Computed values

formula  space group  case  theory  remark  result
Ag2HgGeS2Te2  Aem2  -  PET-OMat-S (machine-learned potential)  -  highest zone-centre vibration of the computed cell 335.5 cm⁻¹; energy relative to the Fmm2 order -3.184 meV/atom
Hf4SiC5  R3m  -  rev-vdW-DF2  -  density of states within about 0.2 eV of the Fermi level 0.531 states/eV per atom
Pb3ZrTiSnO9  Cm  (010)-plane biaxial strain: -0.5%  DFT-PBEsol  -  hole mass (harmonic mean over directions) 0.677 m_e; energy relative to the unstrained cell 0.586 meV/atom; mean in-plane stress, positive in tension -1.078 GPa
CoNb2O6  P42/mnm  -  LDA+U  -  net magnetic moment 0.33 μB per atom
Sr2UCdO6  Fm-3m  -  PET-OMat-S (machine-learned potential)  without LO-TO splitting  highest zone-center phonon frequency 766 cm⁻¹
TiTaIrNi5  Pmm2  (010)-plane biaxial strain: -1.5%  DFT-r2SCAN  -  lattice constant a 3.594 Å; lattice constant b 3.765 Å; lattice constant c 7.134 Å; density 12.29 g/cm³; mean distance to the nearest neighbour 2.510 Å; shortest distance from Ir to its first shell of neighbours 2.532 Å
Sr2Mn4Si3Ge  Amm2  -  DFT-PBEsol  -  net magnetic moment 0.77 μB per atom
CdMgZn3O5  P1  +1.2% uniaxial deformation along [010]  PET-OMAD-S (machine-learned potential)  -  energy relative to the unstrained cell 0.502 meV/atom; uniaxial stress, positive in tension 1.126 GPa
CuFeBi  P4/nmm  +1.6% uniaxial strain along [001], other dimensions held  DFT-PBEsol  -  calculated band gap 0.00 eV
GaAl2P3  P3m1  -0.8% uniaxial deformation along [0001]  DFT-r2SCAN  -  volume 20.3 Å³ per atom
Sr2MoO5  C2  -  DFT-PBEsol  doubtful  hole mass (harmonic mean over directions) 3.081 m_e
MgHf3Ir2NiIn2  Amm2  -  mBEEF  -  density of states within about 0.2 eV of the Fermi level 0.558 states/eV per atom
Al3PtAu2  P4/mmm  -  MACE-MPA-0 (machine-learned potential)  doubtful: it relaxed to a cell whose proportions differ from the given one's by over 8%  formation energy -0.49 eV per atom
BaSrCrNbO6  F-43m  AFM, alternating (111) planes  DFT-r2SCAN  -  largest spin moment on one atom 2.756 μB; energy relative to the ferromagnetic start -27.11 meV per Cr atom
Ti4Nb4W4CoCu3  P-43m  -  DFT-PBEsol  -  volume 15.1 Å³ per atom
CaLaIrPt  Amm2  -  DFT-r2SCAN  -  calculated band gap 0.00 eV